At the r2SCAN level, YMgAl intermetallic (space group #194) shows an electronic density of states at the Fermi level N(E_F) of 0.26 per eV per atom.
According to r2SCAN, Sc3Pt4Sn4 intermetallic (space group #71) has an electronic density of states at the Fermi level N(E_F) of 0.41 per eV per atom.
At the r2SCAN level, hafnium titanium phosphide (HfTiP) (space group #62) shows an electronic density of states at the Fermi level N(E_F) of 0.72 per eV per atom.
According to r2SCAN, ytterbium ruthenium iridium silicide (YbRuIrSi2) (space group #119) has an electronic density of states at the Fermi level N(E_F) of 0.82 per eV per atom.
According to r2SCAN, SrLa2Ag2 intermetallic (space group #127) has an electronic density of states at the Fermi level N(E_F) of 1.28 per eV per atom.
At the r2SCAN level, Ta3W intermetallic (space group #123) shows an electronic density of states at the Fermi level N(E_F) of 0.99 per eV per atom.
According to r2SCAN, Mn4Zn5Ga2 intermetallic (space group #10) has an electronic density of states at the Fermi level N(E_F) of 0.48 per eV per atom.
At the r2SCAN level, ZrZnAl intermetallic (space group #187) shows an electronic density of states at the Fermi level N(E_F) of 0.35 per eV per atom.
At the r2SCAN+U+rVV10 level, chromium vanadium oxide (CrV3O10) (space group #115) shows an electronic density of states at the Fermi level N(E_F) of 0.22 per eV per atom.
At the r2SCAN level, SrPd2In5 (space group Immm) shows an electronic density of states at the Fermi level N(E_F) of 0.28 per eV per atom.
At the r2SCAN level, NaCdIn2 intermetallic (space group #63) shows an electronic density of states at the Fermi level N(E_F) of 0.23 per eV per atom.
According to r2SCAN+rVV10, yttrium tin bismuth selenide (Y6Sn2BiSe3) (space group #12) has an electronic density of states at the Fermi level N(E_F) of 0.22 per eV per atom.
At the r2SCAN level, SnEuTeO6 (space group #149) shows an electronic density of states at the Fermi level N(E_F) of 0.34 per eV per atom.
At the r2SCAN level, lithium cobalt germanide (LiCo2Ge) (space group #225) shows an electronic density of states at the Fermi level N(E_F) of 0.33 per eV per atom.
At the r2SCAN level, Nb3Fe8Pt intermetallic (space group #156) shows an electronic density of states at the Fermi level N(E_F) of 1.02 per eV per atom.
At the r2SCAN level, Y5MgAl3 intermetallic (space group #193) shows an electronic density of states at the Fermi level N(E_F) of 0.80 per eV per atom.